Q: What does DD-r2SCANH with spin-orbit coupling give for CsScO2 in P63/mmc?
A: The DD-r²SCANH Eg(min. direct) − Eg(fundamental) is 0.62 eV.

Q: What does r2SCAN give for YAgTe2 in P212121?
A: The magnetization M is 0.00 Bohr magnetons per atom.

Q: What does r2SCAN give for SnAl5Zr2 in P4/mmm?
A: The cell volume per atom is 18.3 Å3/atom.

Q: What does VASP (HSE06 on PBE+U geometries) give for Al8Ga28N36:C?
A: The energy level above the valence-band maximum (VBM) is 1.115 eV, the classical barrier for hole capture is 0.248 eV, the log10 of the capture coefficient for holes is -7.32 cm³/s and the DLTS peak temperature Tm is 511 K.

Task: estimate the VASP (r2SCAN) with the Fermi model result for 20 nm of Si with 6×10²⁰ cm⁻³ P on 1×10¹⁸ cm⁻³ B, after 0.0016 s at 1250 °C.
Answer: advance of the dopant front during drive-in 10.2 nm, sheet rho 207 Ω/sq, junction abruptness 0.957 nm/decade and active dopant concentration at zero depth 33.1 10¹⁹ cm⁻³

Task: estimate the r2SCAN, with faces that a learned potential relaxed and DFT didn't result for CaMgF4 in C2/c.
Answer: 5 nm particle formation energy from slabs optimized with a machine learning potential rather than DFT -3.939 eV atom⁻¹

Q: What does PBE give for a (10-10)-oriented Zn3CuTe4 surface in P63mc?
A: The WF is 5.43 eV.

Q: What does our DFT code (PBEsol) give for Si: the Si(001) surface with 2 B, 1 Si and 3 H added, structure b9bfcc?
A: The energy relative to the starting structure is -0.71 eV.

Task: estimate the r2SCAN+D4 result for W2CdO2S5 in C2.
Answer: cell volume per atom 25.5 Å3/atom

Task: estimate the DFT code (r2SCAN) result for ZnSe, doped with 10^19.5 cm⁻³ Li, grown at 1000 °C with anion share 0.8 (remark: in holes, at the solubility limit).
Answer: log₁₀ of the upper limit on doping in cm⁻³ 19.76

Q: What does r2SCAN give for LaTlO2 in R-3m?
A: The magnetization M is 0.00 Bohr magnetons per atom.

Q: What does r2SCAN+rVV10 give for a (110)-oriented AlTl2Se2Br surface in Cccm?
A: The valence band maximum below the vacuum level is 5.59 eV.

Task: estimate the r2SCAN+rVV10 result for a (001)-oriented Sn5Nb2 surface in P-1.
Answer: γ_surf 0.65 J/m^2

Task: estimate the HSE06 result for ZnKSb in P63/mmc.
Answer: calculated smallest direct gap 1.42 eV

Q: What does HSE06+D3 give for AlAgI4 in I-42m?
A: The magnetization M is 0.00 Bohr magnetons per atom.

Q: What does r2SCAN give for YBO3 in R-3c?
A: The modulus of rigidity is 59 GPa and the modulus of elasticity in tension is 157 GPa.